Relaxed structures from a DFT study of an O vacancy near the interface of amorphous ZrO2 on amorphous Al2O3

They can include metastable forms and reference structures, such as a clean host or a free molecule. Learned potentials proposed many of the starting structures, and made any amorphous part.

A periodic cell (Al52O157Zr40, charge +1, net moment 1 μB), relaxed in HSE06:
249
Lattice="11 0 0 0 11 0 0 0 23.5601" pbc="T T T"
Al 3.283 7.121 0.085
O 0.703 4.493 0.151
Zr 0.021 6.538 0.16
Zr 4.61 2.225 0.44
Zr 1.102 9.445 0.395
O 9.607 3.067 0.513
O 7.137 7.256 0.465
O 2.288 0.132 0.604
O 3.735 5.393 0.553
Zr 8.115 1.796 0.814
Zr 8.065 8.88 1.049
Zr 4.468 9.97 1.047
O 10.109 8.256 1.065
O 1.672 7.541 1.254
O 4.372 7.743 1.431
O 8.561 10.941 1.428
O 7.41 4.977 1.575
O 0.84 1.921 1.688
O 6.312 9.773 1.711
Zr 5.318 5.744 1.909
O 4.372 1.042 2.007
O 4.981 3.644 2.024
O 10.211 5.828 2.11
Zr 10.998 3.791 2.166
O 0.755 9.772 2.397
O 6.979 1.635 2.625
O 3.322 9.846 2.705
Zr 2.048 0.557 2.783
O 1.591 4.297 3.104
Zr 10.645 8.014 3.085
O 8.498 8.921 3.111
Zr 2.966 7.896 3.221
Zr 7.418 10.761 3.341
Zr 8.28 5.316 3.365
O 3.922 6.108 3.378
O 6.665 6.667 3.385
Zr 5.148 2.374 3.616
O 9.47 3.552 3.55
O 1.266 7.029 3.873
O 3.238 1.607 4.099
O 6.964 3.949 4.244
O 8.98 0.633 4.31
O 9.38 6.92 4.4
O 0.96 0.673 4.503
O 6.118 9.619 4.463
Zr 2.65 4.974 4.615
O 4.407 3.902 4.724
Zr 7.465 7.927 4.888
Zr 8.335 2.478 5.027
O 10.945 8.921 4.976
O 3.458 8.37 5.122
O 6.409 1.538 5.213
Zr 10.389 10.769 5.582
O 1.802 3.399 5.671
O 7.482 6.009 5.811
O 8.58 9.467 5.754
Zr 2.301 1.404 5.981
Zr 5.832 4.73 6.035
Zr 10.877 7.138 6.116
Zr 4.766 9.466 6.086
O 4.12 0.418 6.23
O 1.596 5.933 6.173
O 10.006 1.899 6.293
O 10.196 5.144 6.29
O 4.166 5.907 6.448
O 6.452 8.35 6.637
O 7.709 3.453 6.706
O 1.249 10.884 6.843
O 4.837 3.252 7.235
Zr 0.738 4.147 7.232
Zr 5.75 1.437 7.374
O 1.121 8.102 7.485
O 7.778 0.807 7.638
Zr 8.493 5.208 7.556
Zr 2.913 6.901 7.634
Zr 7.765 9.72 7.579
O 9.474 7.205 7.699
O 9.897 10.416 7.682
O 1.541 2.365 7.924
O 5.766 10.392 7.876
O 3.797 8.735 7.966
O 6.411 5.203 8.053
Zr 9.586 1.583 8.273
O 10.009 3.732 8.424
Zr 0.753 9.869 8.506
O 1.578 5.497 8.565
O 3.805 0.993 8.767
Zr 5.086 4.119 9.111
O 6.082 2.307 9.26
O 8.026 8.929 9.404
Zr 4.294 10.154 9.427
O 0.078 0.778 9.54
O 4.098 6.078 9.454
O 8.585 5.558 9.599
Zr 2.235 1.834 9.785
O 3.173 3.67 9.883
Zr 9.44 7.4 9.887
O 2.205 10.273 9.96
O 8.953 2.184 10.115
O 10.986 8.74 10.081
Zr 1.993 5.365 10.519
O 2.258 7.434 10.545
O 6.03 10.814 10.511
O 0.783 3.706 10.621
Zr 9.614 4.04 10.633
O 5.675 3.947 11.109
O 10.704 6.052 11.075
O 4.347 8.962 11.1
Zr 5.842 1.744 11.247
Zr 4.432 7.061 11.182
Zr 7.647 9.831 11.263
O 3.87 1.424 11.396
Zr 10.126 0.886 11.49
O 8.578 7.916 11.624
Zr 1.432 8.992 11.609
O 1.338 1.459 11.73
O 8.018 0.704 12.009
O 6.269 6.587 12.087
O 8.287 4.449 12.162
O 10.196 2.77 12.284
Al 6.581 4.823 12.276
O 3.247 5.847 12.255
O 10.835 10.113 12.34
Al 0.905 3.169 12.361
Al 2.804 1.239 12.854
Al 10.793 6.281 12.868
Al 7.618 7.409 13.092
O 1.113 7.478 13.081
O 6.307 2.149 13.171
O 0.748 4.803 13.174
O 7.141 9.193 13.156
O 2.112 10.422 13.262
O 2.256 2.902 13.511
Al 8.002 1.46 13.655
O 9.143 6.332 13.674
Al 2.728 6.602 13.835
O 4.158 0.661 13.924
O 9.761 0.79 13.855
O 6.663 4.775 14.035
O 3.576 8.206 14.008
Al 0.266 10.711 14.064
Al 8.431 4.622 14.152
Al 3.523 10.005 14.385
O 8.637 2.901 14.52
Al 5.513 1.454 14.723
O 4.396 5.964 14.662
O 7.042 0.466 14.814
Al 1.55 4.057 14.827
Al 6.895 9.696 14.839
O 6.807 7.413 14.866
O 0.85 1.2 15.028
Al 10.218 2.153 15.08
Al 4.925 7.617 15.155
Al 5.441 4.736 15.288
O 1.963 5.802 15.266
O 5.172 9.515 15.345
O 10.797 9.674 15.403
O 5.179 3.014 15.534
O 10.836 3.864 15.454
O 8.236 9.197 15.876
O 2.899 10.624 15.927
O 8.422 5.266 15.978
Al 8.214 7.342 16.1
Al 2.183 1.268 16.197
O 2.354 3.133 16.162
O 9.993 7.1 16.38
O 9.642 1.255 16.504
Al 9.318 10.456 16.549
Al 10.222 5.195 16.605
Al 0.051 8.485 16.686
O 5.136 0.866 16.757
O 4.387 7.507 16.838
Al 2.182 6.216 17.006
Al 4.335 10.287 17.047
O 5.87 4.963 17.064
Al 5.451 2.502 17.236
O 1.619 7.909 17.337
O 7.199 2.853 17.52
Al 7.637 4.662 17.506
O 0.671 5.487 17.561
Al 8.502 1.702 17.741
O 7.376 7.214 17.691
O 8.011 0.025 17.82
O 10.345 9.726 17.818
O 2.487 1.489 17.911
Al 2.526 3.338 17.945
O 3.183 5.172 18.032
Al 5.652 7.729 18.007
O 9.536 4.337 18.081
O 5.614 9.501 18.134
O 3.047 10.057 18.387
O 4.394 3.152 18.548
Al 4.891 5.029 18.607
Al 2.16 8.656 18.862
Al 6.995 10.212 18.952
O 1.156 3.522 19.124
Al 0.135 5.027 19.238
O 7.6 5.119 19.248
O 9.089 2.071 19.328
O 5.311 6.642 19.341
Al 2.672 0.481 19.441
Al 10.691 10.374 19.427
Al 8.013 6.935 19.462
O 9.744 6.814 19.669
O 7.684 8.815 19.739
O 0.856 0.621 19.752
Al 8.787 3.84 19.778
O 0.683 8.973 19.818
O 1.13 6.215 20.17
O 3.031 7.914 20.178
O 6.675 0.43 20.267
O 2.75 1.994 20.438
Al 0.995 2.298 20.394
O 5.298 4.458 20.406
Al 3.958 3.223 20.569
Al 0.02 7.535 20.593
O 9.433 10.797 20.565
Al 8.236 1.293 20.72
O 10.244 4.212 20.734
O 3.724 10.623 20.767
Al 2.685 6.299 21.021
O 7.809 3.051 21.068
Al 5.694 6.081 21.158
O 7.258 6.93 21.183
Al 5.247 0.274 21.445
O 2.962 4.511 21.359
Al 7.233 8.658 21.444
Al 3.945 8.869 21.395
O 5.042 2.232 21.592
O 5.651 9.357 21.688
Al 6.35 3.452 21.858
O 4.304 6.944 21.939
O 0.438 2.393 22.102
O 0.053 8.034 22.303
Al 9.505 10.636 22.316
O 8.435 1.012 22.493
Al 10.327 3.834 22.554
O 6.343 5.06 22.58
O 8.395 9.296 22.602
O 1.935 6.33 22.67
O 9.398 5.475 22.947
Al 2.471 4.53 23.124
O 3.107 8.921 23.06
O 0.034 10.932 23.089
O 5.047 0.343 23.221
Al 1.242 1.519 23.513
O 6.547 2.684 23.519
O 2.741 2.757 23.459
Al 7.72 5.69 23.497

A periodic cell (Al52O157Zr40), relaxed in HSE06:
249
Lattice="11 0 0 0 11 0 0 0 23.5601" pbc="T T T"
Al 3.281 7.124 0.079
O 0.698 4.495 0.151
Zr 0.019 6.536 0.176
Zr 4.606 2.232 0.438
Zr 1.088 9.446 0.396
O 9.596 3.073 0.517
O 3.732 5.397 0.546
O 7.123 7.238 0.508
O 2.276 0.133 0.598
Zr 8.101 1.8 0.816
Zr 4.449 9.977 1.041
O 10.091 8.254 1.072
Zr 8.049 8.88 1.052
O 1.666 7.542 1.254
O 4.363 7.749 1.427
O 8.544 10.942 1.423
O 7.408 4.961 1.607
O 0.83 1.925 1.685
O 6.293 9.774 1.708
Zr 5.315 5.756 1.913
O 4.352 1.048 2.002
O 4.972 3.653 2.019
O 10.217 5.827 2.113
Zr 10.977 3.795 2.174
O 0.743 9.77 2.393
O 6.95 1.633 2.603
O 3.307 9.849 2.699
Zr 2.033 0.562 2.782
O 1.581 4.304 3.089
Zr 10.626 8.013 3.093
O 8.473 8.924 3.113
Zr 2.949 7.898 3.218
Zr 7.379 10.765 3.342
Zr 8.252 5.303 3.418
O 3.903 6.112 3.37
O 6.637 6.659 3.395
Zr 5.13 2.386 3.614
O 9.456 3.542 3.567
O 1.252 7.021 3.878
O 3.219 1.619 4.091
O 8.952 0.615 4.305
O 6.939 3.928 4.258
O 9.369 6.917 4.396
O 0.939 0.67 4.492
O 6.1 9.61 4.472
Zr 2.626 4.975 4.613
O 4.385 3.915 4.724
Zr 7.454 7.929 4.895
Zr 8.326 2.455 5.049
O 10.93 8.915 4.972
O 3.435 8.37 5.114
O 6.384 1.52 5.179
O 1.763 3.393 5.64
Zr 10.363 10.769 5.591
O 7.495 5.985 5.784
O 8.566 9.443 5.769
Zr 2.277 1.398 5.974
Zr 5.812 4.746 6.045
Zr 10.882 7.127 6.115
Zr 4.746 9.44 6.1
O 4.099 0.395 6.197
O 1.595 5.924 6.188
O 9.984 1.857 6.306
O 10.197 5.122 6.272
O 4.163 5.925 6.473
O 6.433 8.323 6.636
O 7.718 3.436 6.715
O 1.227 10.875 6.827
O 4.838 3.256 7.223
Zr 0.732 4.125 7.235
Zr 5.705 1.413 7.334
O 1.121 8.102 7.481
O 7.723 0.79 7.551
Zr 8.51 5.183 7.558
Zr 7.739 9.706 7.597
Zr 2.892 6.897 7.68
O 9.508 7.164 7.696
O 9.866 10.394 7.676
O 1.598 2.365 7.891
O 5.737 10.373 7.869
O 6.423 5.199 8.041
O 3.793 8.724 8.004
Zr 9.488 1.559 8.309
O 10.019 3.705 8.419
Zr 0.704 9.88 8.502
O 1.593 5.455 8.574
O 3.811 0.98 8.715
Zr 5.099 4.123 9.115
O 6.076 2.276 9.218
O 7.983 8.804 9.367
Zr 4.27 10.179 9.449
O 0.059 0.829 9.508
O 4.144 6.079 9.472
O 8.604 5.537 9.595
Zr 2.239 1.826 9.764
O 3.194 3.663 9.898
Zr 9.477 7.368 9.885
O 2.173 10.337 9.906
O 8.832 2.238 10.105
O 0.027 8.721 10.078
Zr 2.003 5.336 10.535
O 2.247 7.387 10.456
O 6.028 10.737 10.477
O 0.789 3.68 10.606
Zr 9.614 4.01 10.652
O 5.742 3.941 11.061
O 10.731 6.032 11.073
Zr 5.961 1.698 11.161
Zr 4.429 7.106 11.18
O 4.044 9.014 11.207
Zr 7.706 9.785 11.193
O 3.955 1.381 11.341
Zr 10.078 0.775 11.439
O 8.614 7.887 11.618
Zr 1.551 8.994 11.569
O 1.403 1.442 11.689
O 7.949 0.705 12.014
O 6.256 6.587 12.11
O 10.193 2.715 12.249
O 8.305 4.481 12.195
O 3.289 5.881 12.248
Al 0.905 3.108 12.339
Al 6.582 4.803 12.294
O 10.931 10.102 12.337
Al 2.862 1.22 12.794
Al 10.824 6.278 12.858
O 1.171 7.462 13.047
O 6.376 2.299 13.079
O 0.766 4.772 13.15
Al 7.635 7.426 13.089
O 7.21 9.209 13.171
O 2.175 10.447 13.297
O 2.278 2.876 13.492
Al 8.059 1.488 13.617
O 9.181 6.345 13.692
Al 2.758 6.622 13.84
O 4.246 0.679 13.864
O 9.757 0.758 13.864
O 6.661 4.753 14.067
O 3.611 8.216 14.05
Al 0.303 10.715 14.05
Al 8.444 4.64 14.154
Al 3.603 10.037 14.404
Al 5.576 1.601 14.486
O 8.671 2.914 14.511
O 4.405 5.935 14.671
O 7.003 0.555 14.782
Al 1.559 4.064 14.797
Al 6.911 9.77 14.819
O 6.824 7.386 14.866
O 0.851 1.21 15.038
Al 10.231 2.151 15.082
O 1.962 5.816 15.248
Al 4.961 7.604 15.158
Al 5.435 4.698 15.317
O 5.216 9.53 15.369
O 10.832 9.682 15.403
O 10.856 3.867 15.457
O 5.197 2.927 15.594
O 8.235 9.232 15.868
O 3.019 10.74 15.933
O 8.441 5.26 15.984
O 2.379 3.168 16.148
Al 8.217 7.365 16.09
Al 2.188 1.315 16.195
O 9.99 7.118 16.388
O 9.648 1.266 16.51
Al 10.235 5.203 16.602
Al 9.338 10.466 16.552
Al 0.061 8.492 16.684
O 4.375 7.459 16.824
Al 2.205 6.235 16.988
O 5.866 4.952 17.076
Al 4.343 10.306 17.149
O 5.226 0.79 17.313
Al 5.485 2.455 17.327
O 1.624 7.918 17.337
O 7.229 2.881 17.545
Al 7.645 4.691 17.515
O 0.687 5.504 17.551
O 7.375 7.192 17.682
O 8.033 0.022 17.828
Al 8.508 1.701 17.751
O 10.362 9.732 17.819
O 2.447 1.529 17.912
Al 2.514 3.371 17.944
O 3.179 5.186 18.031
Al 5.639 7.67 17.997
O 9.56 4.37 18.103
O 5.576 9.406 18.184
O 2.986 10.065 18.39
O 4.378 3.186 18.581
Al 4.88 5.016 18.62
Al 2.132 8.656 18.878
Al 6.937 10.238 18.914
O 1.15 3.545 19.132
Al 0.126 5.046 19.228
O 9.105 2.076 19.335
O 7.607 5.134 19.26
O 5.295 6.617 19.348
Al 2.662 0.503 19.431
Al 10.682 10.383 19.435
Al 8.012 6.96 19.462
O 9.74 6.833 19.677
O 7.685 8.848 19.712
O 0.844 0.634 19.753
Al 8.789 3.847 19.784
O 0.667 8.98 19.839
O 1.123 6.229 20.17
O 3.026 7.92 20.179
O 6.676 0.428 20.276
O 2.736 2.001 20.447
Al 0.983 2.31 20.393
O 5.312 4.454 20.437
Al 3.954 3.224 20.566
Al 0.011 7.542 20.612
O 9.434 10.805 20.581
Al 8.234 1.292 20.719
O 10.24 4.226 20.745
O 3.719 10.632 20.756
Al 2.682 6.305 21.019
O 7.803 3.05 21.062
Al 5.701 6.089 21.169
O 7.244 6.966 21.169
Al 5.239 0.286 21.44
O 2.959 4.518 21.353
Al 7.228 8.697 21.41
Al 3.939 8.882 21.389
O 5.036 2.233 21.591
O 5.641 9.368 21.688
Al 6.343 3.465 21.849
O 4.302 6.949 21.939
O 0.428 2.396 22.104
O 0.05 8.041 22.321
Al 9.49 10.641 22.329
O 8.423 1.019 22.497
Al 10.322 3.839 22.559
O 6.365 5.072 22.587
O 8.378 9.298 22.602
O 1.93 6.333 22.668
O 9.392 5.481 22.96
Al 2.466 4.534 23.121
O 3.098 8.925 23.054
O 0.019 10.937 23.099
O 5.037 0.349 23.219
Al 1.234 1.524 23.513
O 6.54 2.696 23.513
O 2.735 2.762 23.455
Al 7.724 5.677 23.54

A periodic cell (Al52O157Zr40), relaxed in HSE06:
249
Lattice="11 0 0 0 11 0 0 0 23.5601" pbc="T T T"
Al 3.275 7.127 0.086
O 0.696 4.501 0.156
Zr 0.013 6.545 0.173
Zr 4.61 2.23 0.434
Zr 1.092 9.456 0.395
O 9.595 3.075 0.524
O 7.117 7.253 0.491
O 2.279 0.142 0.59
O 3.724 5.402 0.555
Zr 8.108 1.788 0.814
Zr 4.462 9.973 1.048
O 10.087 8.268 1.064
Zr 8.04 8.897 1.054
O 1.653 7.549 1.262
O 4.362 7.75 1.432
O 8.556 10.938 1.42
O 7.404 4.983 1.606
O 0.842 1.941 1.683
O 6.297 9.79 1.731
Zr 5.316 5.755 1.908
O 4.341 1.049 1.998
O 4.975 3.647 2.014
O 10.215 5.843 2.113
Zr 10.985 3.808 2.175
O 0.74 9.795 2.387
O 6.948 1.619 2.594
O 3.302 9.849 2.693
Zr 2.053 0.573 2.77
O 1.574 4.309 3.121
Zr 10.632 8.036 3.075
O 8.479 8.934 3.11
Zr 2.961 7.907 3.237
Zr 8.26 5.329 3.411
O 3.91 6.114 3.378
O 6.634 6.686 3.383
Zr 7.401 10.771 3.391
Zr 5.157 2.372 3.607
O 9.46 3.582 3.566
O 1.247 7.063 3.897
O 3.264 1.582 4.11
O 9.012 0.681 4.237
O 6.933 3.926 4.228
O 9.38 6.942 4.389
O 0.957 0.705 4.472
O 6.079 9.599 4.463
Zr 2.656 4.975 4.627
O 4.4 3.902 4.712
Zr 7.457 7.947 4.873
Zr 8.326 2.48 5.019
O 10.903 8.942 4.968
O 3.457 8.39 5.12
O 6.437 1.482 5.166
Zr 10.376 10.804 5.548
O 1.815 3.392 5.678
O 7.522 5.98 5.712
O 8.506 9.579 5.697
Zr 2.302 1.391 5.965
Zr 5.829 4.753 6
Zr 10.903 7.149 6.09
Zr 4.767 9.454 6.13
O 1.611 5.933 6.169
O 4.109 0.415 6.293
O 9.999 1.905 6.278
O 10.228 5.166 6.301
O 4.165 5.906 6.463
O 6.477 8.318 6.635
O 7.754 3.469 6.694
O 1.248 10.869 6.79
O 4.894 3.276 7.207
Zr 0.763 4.135 7.244
Zr 5.726 1.419 7.444
Zr 8.521 5.235 7.524
O 1.115 8.099 7.457
Zr 7.774 9.704 7.579
O 9.892 10.448 7.61
O 7.758 0.806 7.655
Zr 2.889 6.91 7.675
O 9.431 7.268 7.666
O 1.583 2.321 7.929
O 5.795 10.358 7.895
O 6.452 5.284 7.974
O 3.786 8.73 7.957
Zr 9.54 1.609 8.257
O 10.038 3.724 8.421
O 1.604 5.452 8.549
Zr 0.724 9.883 8.471
O 4.005 1.039 8.883
Zr 5.139 4.223 9.048
O 6.187 2.418 9.219
O 10.969 0.722 9.53
O 4.162 6.093 9.463
O 8.294 9.183 9.469
Zr 4.314 10.049 9.522
O 8.62 5.565 9.558
Zr 2.306 1.803 9.777
O 3.25 3.668 9.79
O 2.192 10.425 9.81
Zr 9.473 7.421 9.911
O 8.954 2.198 10.125
O 0.049 8.715 10.052
O 2.294 7.407 10.296
Zr 2.168 5.354 10.499
O 0.85 3.76 10.646
Zr 9.633 4.063 10.62
O 5.886 10.929 10.606
Zr 5.682 1.856 11.107
O 5.642 4.022 11.069
O 10.648 6.077 11.099
Zr 4.513 7.292 11.096
Zr 7.318 9.608 11.2
O 3.716 9.109 11.406
Zr 10.193 0.874 11.473
O 3.764 1.584 11.451
O 8.462 7.838 11.59
Zr 1.574 8.96 11.555
O 1.328 1.466 11.725
O 8.21 0.395 11.928
O 8.277 4.475 12.141
O 3.282 5.947 12.209
O 6.195 6.576 12.169
O 10.212 2.749 12.257
Al 6.556 4.833 12.268
O 10.973 10.132 12.288
Al 0.915 3.191 12.36
Al 2.764 1.231 12.901
Al 10.8 6.29 12.868
O 6.469 2.123 12.951
O 1.155 7.475 13.008
Al 7.578 7.355 13.122
O 0.718 4.8 13.213
O 7.023 9.111 13.176
O 2.132 10.481 13.387
Al 8.113 1.357 13.519
O 2.232 2.898 13.546
O 9.135 6.327 13.691
O 4.251 0.657 13.844
O 9.83 0.763 13.842
Al 2.77 6.605 13.815
O 6.644 4.664 14.033
Al 8.43 4.574 14.131
O 3.569 8.206 14.136
Al 0.331 10.687 14.057
Al 5.628 1.544 14.421
O 8.658 2.841 14.445
Al 3.588 10.028 14.435
O 7.038 0.476 14.719
O 4.403 5.895 14.665
Al 1.532 4.081 14.844
Al 6.872 9.704 14.84
O 6.793 7.332 14.904
O 0.852 1.197 15.086
Al 10.224 2.128 15.086
Al 4.924 7.562 15.191
Al 5.428 4.65 15.298
O 1.965 5.827 15.253
O 5.197 9.507 15.427
O 10.815 9.648 15.393
O 5.232 2.859 15.545
O 10.831 3.84 15.484
O 8.23 9.186 15.844
O 8.43 5.216 15.972
O 3.045 10.774 15.958
Al 8.205 7.318 16.094
Al 2.185 1.325 16.229
O 2.382 3.179 16.175
O 9.978 7.088 16.391
O 9.614 1.228 16.492
Al 9.323 10.429 16.545
Al 10.23 5.186 16.613
Al 0.053 8.465 16.685
O 4.343 7.39 16.855
Al 2.231 6.238 16.996
O 5.849 4.895 17.062
Al 4.345 10.312 17.173
Al 5.487 2.441 17.313
O 1.619 7.914 17.344
O 5.26 0.771 17.377
O 7.234 2.856 17.53
Al 7.636 4.661 17.508
O 0.696 5.495 17.547
Al 8.491 1.661 17.747
O 7.358 7.161 17.682
O 10.356 9.713 17.814
O 8.02 10.979 17.821
O 2.452 1.534 17.939
Al 2.514 3.376 17.968
Al 5.621 7.644 18.009
O 9.561 4.367 18.11
O 3.174 5.177 18.066
O 5.555 9.374 18.198
O 2.977 10.064 18.399
O 4.384 3.17 18.581
Al 4.882 4.99 18.628
Al 2.125 8.652 18.882
Al 6.915 10.22 18.917
O 1.142 3.54 19.144
Al 0.121 5.042 19.228
O 9.095 2.056 19.324
O 7.594 5.108 19.251
Al 2.659 0.498 19.449
O 5.297 6.59 19.359
Al 10.677 10.375 19.429
Al 8 6.938 19.462
O 9.73 6.821 19.672
O 7.667 8.826 19.712
O 0.837 0.627 19.759
Al 8.785 3.83 19.779
O 0.659 8.973 19.839
O 1.113 6.224 20.175
O 3.023 7.915 20.18
O 6.673 0.412 20.28
Al 0.975 2.305 20.401
O 5.311 4.436 20.45
O 2.728 1.996 20.466
Al 3.949 3.214 20.582
Al 10.999 7.535 20.609
O 9.427 10.79 20.574
Al 8.229 1.277 20.717
O 10.229 4.216 20.747
O 3.718 10.625 20.765
Al 2.675 6.302 21.02
O 7.797 3.035 21.055
Al 5.693 6.075 21.178
O 7.243 6.945 21.174
Al 5.241 0.275 21.446
O 2.957 4.518 21.358
Al 7.224 8.678 21.415
Al 3.937 8.873 21.394
O 5.034 2.221 21.601
O 5.639 9.356 21.693
Al 6.344 3.456 21.851
O 4.298 6.945 21.943
O 0.425 2.401 22.111
O 0.039 8.04 22.314
Al 9.493 10.63 22.324
O 8.431 1.013 22.492
Al 10.315 3.841 22.564
O 6.357 5.063 22.596
O 8.374 9.295 22.599
O 1.927 6.338 22.671
O 9.388 5.483 22.961
Al 2.464 4.538 23.125
O 3.096 8.923 23.058
O 0.023 10.936 23.089
O 5.049 0.341 23.225
Al 1.239 1.532 23.512
O 6.546 2.688 23.513
O 2.74 2.768 23.454
Al 7.718 5.69 23.532

A periodic cell (Al52O157Zr40, charge -1, net moment 1 μB), relaxed in HSE06:
249
Lattice="11 0 0 0 11 0 0 0 23.5601" pbc="T T T"
Al 7.726 5.68 -0.002
O 0.699 4.497 0.146
Al 3.278 7.125 0.078
Zr 0.018 6.538 0.178
Zr 4.609 2.235 0.444
Zr 1.085 9.45 0.398
O 9.595 3.076 0.517
O 3.728 5.396 0.538
O 7.131 7.247 0.505
O 2.272 0.136 0.588
Zr 8.101 1.793 0.816
Zr 4.45 9.978 1.041
O 10.089 8.256 1.069
Zr 8.046 8.898 1.062
O 1.669 7.542 1.242
O 4.365 7.745 1.423
O 8.556 10.942 1.407
O 7.404 4.963 1.621
O 0.831 1.933 1.68
O 6.29 9.79 1.715
Zr 5.309 5.751 1.916
O 4.337 1.045 1.996
O 4.967 3.647 2.019
O 10.231 5.832 2.104
Zr 10.969 3.804 2.179
O 0.735 9.772 2.385
O 6.928 1.619 2.559
O 3.293 9.843 2.681
Zr 2.031 0.563 2.778
O 1.574 4.301 3.093
Zr 10.614 8.009 3.093
O 8.46 8.927 3.112
Zr 2.944 7.89 3.213
O 3.892 6.097 3.365
O 6.614 6.656 3.389
Zr 7.358 10.778 3.384
Zr 8.225 5.289 3.456
Zr 5.139 2.371 3.619
O 9.445 3.546 3.571
O 1.241 7.023 3.87
O 3.228 1.6 4.092
O 8.982 0.622 4.258
O 6.913 3.893 4.256
O 9.357 6.908 4.384
O 0.936 0.668 4.479
O 6.078 9.583 4.461
Zr 2.628 4.962 4.623
O 4.378 3.894 4.731
Zr 7.44 7.929 4.881
O 10.908 8.904 4.969
O 6.427 1.433 5.099
Zr 8.323 2.433 5.053
O 3.432 8.372 5.084
O 1.756 3.376 5.631
Zr 10.356 10.767 5.583
O 7.502 5.949 5.733
O 8.531 9.478 5.736
Zr 2.278 1.381 5.97
Zr 5.801 4.738 6.051
Zr 10.882 7.109 6.108
Zr 4.73 9.419 6.12
O 4.1 0.385 6.212
O 1.6 5.912 6.183
O 9.97 1.826 6.309
O 10.209 5.101 6.265
O 4.156 5.911 6.476
O 6.43 8.286 6.618
O 7.737 3.424 6.708
O 1.22 10.857 6.803
O 4.871 3.236 7.229
Zr 0.742 4.101 7.244
Zr 5.66 1.358 7.43
Zr 8.523 5.17 7.546
O 1.09 8.081 7.473
O 7.693 0.773 7.564
Zr 7.728 9.683 7.588
Zr 2.87 6.885 7.705
O 9.485 7.151 7.665
O 9.858 10.382 7.662
O 1.649 2.338 7.881
O 3.714 8.733 7.932
O 5.739 10.306 7.888
O 6.436 5.207 8.021
Zr 9.462 1.538 8.322
O 10.034 3.687 8.415
Zr 0.699 9.872 8.49
O 1.574 5.433 8.564
O 3.895 0.934 8.755
Zr 5.123 4.133 9.121
O 6.1 2.28 9.244
O 8.051 8.826 9.354
O 0.059 0.825 9.492
O 4.119 6.023 9.478
Zr 4.267 10.031 9.525
O 8.616 5.525 9.579
Zr 2.294 1.773 9.754
O 3.227 3.626 9.861
Zr 9.485 7.366 9.883
O 2.171 10.358 9.873
O 8.845 2.252 10.112
O 0.031 8.716 10.062
O 2.29 7.411 10.331
Zr 2.116 5.336 10.511
O 5.982 10.748 10.53
O 0.827 3.731 10.625
Zr 9.646 4.025 10.648
O 5.75 3.949 11.071
O 10.704 6.051 11.084
Zr 4.485 7.238 11.124
Zr 5.934 1.702 11.181
Zr 7.672 9.773 11.174
Zr 10.084 0.778 11.425
O 3.941 1.428 11.38
O 3.807 9.084 11.421
O 8.602 7.893 11.611
Zr 1.577 8.982 11.558
O 1.41 1.453 11.68
O 7.963 0.685 12.018
O 6.253 6.611 12.117
O 10.207 2.716 12.238
O 8.314 4.501 12.193
O 3.284 5.931 12.211
Al 0.916 3.126 12.331
Al 6.587 4.835 12.283
O 10.944 10.118 12.322
Al 2.847 1.228 12.814
Al 10.823 6.283 12.854
O 1.176 7.466 13.018
O 6.389 2.287 13.09
Al 7.634 7.436 13.086
O 0.737 4.773 13.185
O 7.196 9.21 13.174
O 2.145 10.481 13.349
O 2.271 2.885 13.505
Al 8.068 1.478 13.616
O 9.176 6.364 13.703
Al 2.772 6.624 13.816
O 4.249 0.674 13.869
O 9.763 0.762 13.875
Al 0.314 10.724 14.043
Al 8.448 4.643 14.139
O 6.665 4.754 14.06
O 3.577 8.222 14.13
Al 3.585 10.042 14.418
Al 5.583 1.591 14.489
O 8.677 2.918 14.504
O 4.412 5.933 14.666
O 7.01 0.549 14.794
Al 1.548 4.078 14.801
Al 6.907 9.761 14.825
O 6.814 7.396 14.878
O 0.847 1.224 15.058
Al 10.232 2.156 15.085
O 1.97 5.828 15.242
Al 4.948 7.603 15.177
Al 5.44 4.694 15.309
O 5.215 9.537 15.399
O 10.833 9.688 15.401
O 10.855 3.867 15.483
O 5.204 2.92 15.597
O 8.24 9.23 15.869
O 3.032 10.769 15.95
O 8.443 5.266 15.985
Al 8.219 7.362 16.085
Al 2.188 1.334 16.201
O 2.383 3.186 16.153
O 9.993 7.123 16.393
O 9.644 1.27 16.512
Al 9.344 10.47 16.542
Al 10.24 5.211 16.605
Al 0.065 8.498 16.68
O 4.369 7.438 16.843
Al 2.222 6.248 16.98
O 5.866 4.947 17.074
Al 4.354 10.319 17.152
Al 5.491 2.463 17.333
O 1.628 7.929 17.335
O 5.243 0.796 17.354
O 7.237 2.888 17.549
Al 7.646 4.699 17.514
O 0.698 5.515 17.549
O 7.376 7.192 17.682
O 8.036 0.02 17.828
Al 8.507 1.7 17.753
O 10.367 9.739 17.816
O 2.451 1.544 17.918
Al 2.514 3.386 17.946
O 3.18 5.194 18.039
Al 5.64 7.67 18.002
O 9.569 4.385 18.11
O 5.574 9.403 18.189
O 2.99 10.073 18.391
O 4.382 3.194 18.586
Al 4.883 5.021 18.622
Al 2.135 8.663 18.875
Al 6.934 10.243 18.913
O 1.15 3.553 19.135
Al 0.128 5.055 19.225
O 9.111 2.081 19.333
O 7.609 5.138 19.259
Al 2.666 0.511 19.431
O 5.301 6.617 19.353
Al 10.684 10.389 19.432
Al 8.014 6.966 19.461
O 9.741 6.843 19.678
O 7.685 8.853 19.711
O 0.846 0.64 19.75
Al 8.792 3.853 19.783
O 0.671 8.987 19.838
O 1.124 6.237 20.167
O 3.029 7.926 20.177
O 6.679 0.431 20.275
O 2.736 2.007 20.45
Al 0.984 2.316 20.393
O 5.316 4.458 20.443
Al 3.958 3.227 20.566
Al 0.014 7.549 20.613
O 9.436 10.808 20.579
Al 8.236 1.296 20.716
O 10.241 4.233 20.747
O 3.721 10.638 20.756
Al 2.684 6.309 21.016
O 7.801 3.054 21.053
Al 5.706 6.091 21.175
O 7.246 6.97 21.165
O 2.96 4.521 21.346
Al 5.242 0.292 21.44
Al 7.23 8.699 21.411
Al 3.941 8.886 21.389
O 5.041 2.233 21.583
O 5.643 9.371 21.684
Al 6.347 3.469 21.851
O 4.303 6.951 21.936
O 0.427 2.401 22.102
O 0.049 8.046 22.319
Al 9.487 10.644 22.33
O 8.423 1.025 22.488
Al 10.32 3.843 22.562
O 6.373 5.077 22.59
O 8.377 9.303 22.6
O 1.93 6.335 22.66
O 9.389 5.482 22.962
O 3.101 8.926 23.05
Al 2.465 4.535 23.116
O 0.02 10.941 23.091
O 5.04 0.351 23.217
O 2.739 2.763 23.447
Al 1.234 1.528 23.511
O 6.54 2.698 23.505
